Task: estimate the DFT (PBEsol) result for the neutral V_Ca defect in Ca2Ir2Al3 (space group C2/m, no. 12) (28 atoms/cell).
Answer: density of electronic states g(E) within roughly 0.4 eV on either side of the Fermi level 0.480 states/eV per atom

Q: What does vdW-DF-cx give for the Sb_Te defect (site 3 of 3) in 1T'-tantalum ditelluride (1/18 substitution)?
A: The density of electronic states g(E) within roughly 0.4 eV on either side of the Fermi level is 0.428 states/eV per atom.

Q: What does r2SCAN+SOC give for TiNi2Cu (space group Pmmn)?
A: The density of electronic states g(E) within roughly 0.4 eV on either side of the Fermi level is 0.532 states/eV per atom.

Task: estimate the DFT (PBEsol) result for Sn2GeC (space group C2/m, no. 12).
Answer: density of electronic states g(E) within roughly 0.4 eV on either side of the Fermi level 0.167 states/eV per atom

Q: What does DFT (PBEsol) give for the Ga_Sn defect (10-fold site) in Ti7Sn4 (space group C2/m, no. 12) (1/12 substitution)?
A: The density of electronic states g(E) within roughly 0.4 eV on either side of the Fermi level is 1.014 states/eV per atom.

Task: estimate the HSE06 hybrid DFT result for the Au_Pd defect in CaMgPd2Si2 (space group P-3m1, no. 164) (1/18 substitution).
Answer: density of electronic states g(E) within roughly 0.4 eV on either side of the Fermi level 0.340 states/eV per atom

Q: What does r2SCAN meta-GGA give for the W_Mo defect (site 2 of 3) in Mo5Ir4Rh (space group P4/mmm, no. 123) (4% W doping)?
A: The density of electronic states g(E) within roughly 0.4 eV on either side of the Fermi level is 0.559 states/eV per atom.

Task: estimate the SCAN result for HfMoN2 (space group P-6m2, no. 187).
Answer: density of electronic states g(E) within roughly 0.4 eV on either side of the Fermi level 0.419 states/eV per atom

Task: estimate the OFR2 result for the P_C defect in HfW2C2 (space group R-3m, no. 166) (1/14 substitution).
Answer: density of electronic states g(E) within roughly 0.4 eV on either side of the Fermi level 0.433 states/eV per atom

Q: What does mBEEF give for the neutral Zn_Zr defect in HfZrZn4 (space group F-43m, no. 216) (24 atoms/cell)?
A: The density of electronic states g(E) within roughly 0.4 eV on either side of the Fermi level is 0.737 states/eV per atom.

Q: What does r2SCAN meta-GGA give for Ga substituting for Si in PtAl4Si (space group P4/mmm) (1 in 4)?
A: The density of electronic states g(E) within roughly 0.4 eV on either side of the Fermi level is 0.254 states/eV per atom.

Q: What does DFT (PBEsol) give for the neutral Ge_Pd defect in NbPdGe (space group P-62m, no. 189) (27 atoms/cell)?
A: The density of electronic states g(E) within roughly 0.4 eV on either side of the Fermi level is 0.654 states/eV per atom.

Task: estimate the r2SCAN+D3(BJ) result for Ta3WIr4 (space group Pmmm, no. 47).
Answer: density of electronic states g(E) within roughly 0.4 eV on either side of the Fermi level 0.591 states/eV per atom

Q: What does HSE03 give for Ba4GeP (space group Fddd, no. 70)?
A: The density of electronic states g(E) within roughly 0.4 eV on either side of the Fermi level is 0.488 states/eV per atom.

Task: estimate the optPBE-vdW result for Ge substituting for Si in YCuSi (space group P63/mmc) (1 in 8).
Answer: density of electronic states g(E) within roughly 0.4 eV on either side of the Fermi level 0.459 states/eV per atom

Task: estimate the r2SCAN meta-GGA result for Mg substituting for Ag in SrAg2Al5 (space group Immm) (1 in 8).
Answer: density of electronic states g(E) within roughly 0.4 eV on either side of the Fermi level 0.284 states/eV per atom

Q: What does HSE06 hybrid DFT give for Cd substituting for Zn in Hf3PtCu2Zn3 (space group P-62m) (11.1% Cd)?
A: The density of electronic states g(E) within roughly 0.4 eV on either side of the Fermi level is 0.551 states/eV per atom.

Q: What does DFT-LDA give for the neutral V_Rh defect (site 1 of 2) in IrRh4Al5 (space group P4/mmm, no. 123) (40 atoms/cell)?
A: The density of electronic states g(E) within roughly 0.4 eV on either side of the Fermi level is 0.288 states/eV per atom.

Task: estimate the HSE06 hybrid DFT result for the neutral Pt_Pd defect (next to 2 Ag, 8 Pd and 2 Pt) in PtPd6Ag (space group P4/mmm, no. 123) (32 atoms/cell).
Answer: density of electronic states g(E) within roughly 0.4 eV on either side of the Fermi level 1.068 states/eV per atom

Task: estimate the r2SCAN meta-GGA result for the Cu_Fe defect (site 1 of 2) in Fe3Ni (space group I4/mmm, no. 139) (1/27 substitution).
Answer: density of electronic states g(E) within roughly 0.4 eV on either side of the Fermi level 0.656 states/eV per atom, spin polarisation in the vicinity of the Fermi level -59.46 %, total spin moment per cell 79.65 Bohr magnetons and largest local spin magnetic moment μ_spin 3.027 Bohr magnetons

Q: What does r2SCAN meta-GGA give for YCu2O4 (space group I41/a, no. 88)?
A: The density of electronic states g(E) within roughly 0.4 eV on either side of the Fermi level is 0.235 states/eV per atom, the spin polarisation in the vicinity of the Fermi level is 86.73 % and the largest local spin magnetic moment μ_spin is 0.322 Bohr magnetons.

Task: estimate the r2SCAN meta-GGA result for the neutral V_S defect (next to 1 Ni) in a sheet of NiTa2S6 (27 atoms/cell).
Answer: density of electronic states g(E) within roughly 0.4 eV on either side of the Fermi level 0.212 states/eV per atom, spin polarisation in the vicinity of the Fermi level 4.21 % and largest local spin magnetic moment μ_spin 0.682 Bohr magnetons

Q: What does r2SCAN+SOC give for the neutral V_C defect (next to 2 Mo, 3 Ti and 1 W) in WTi3Mo2C6 (space group C2/m, no. 12) (36 atoms/cell)?
A: The density of electronic states g(E) within roughly 0.4 eV on either side of the Fermi level is 0.339 states/eV per atom.

Task: estimate the DFT (PBEsol) result for Mo2VO6 (space group P42/mnm, no. 136).
Answer: density of electronic states g(E) within roughly 0.4 eV on either side of the Fermi level 0.487 states/eV per atom, spin polarisation in the vicinity of the Fermi level 27.16 % and largest local spin magnetic moment μ_spin 0.712 Bohr magnetons